First-principles data

Formula, Symmetry, System, Functional, Volume strain ε_V in tension at ε = 1% [%], Volume strain ε_V in tension at ε = 2.5% [%], Volume strain ε_V in tension at ε = 5% [%], Volume strain ε_V in tension at ε = 7.5% [%], Volume strain ε_V in tension at ε = 10% [%], Volume strain ε_V in tension at ε = 12.5% [%]
SiC, F-43m, "under a constant hydrostatic pressure of 8 GPa, in tension along [100], other stresses relaxed, stress and strain counted from the hydrostatic state", DFT-r2SCAN, 0.5, 1.2, 2.5, 4.0, 5.6, 7.3